Calculated properties

HexSH adsorbed on β-Si3N4(0001) with 6.0 NH2 and 6.0 NH per nm², coverage 0.67 per nm², intact; ωB97M-V//r²SCAN+rVV10 (remark: not checked against measurements); adsorption energy (negative if bound) -0.69 eV
interstitial Ni in amorphous Al$_2$O$_3$, Fermi level at mid-gap; r²SCAN+rVV10 on r²SCAN geometries (remark: not checked against measurements; a learned potential made the glass); most stable charge state 1 e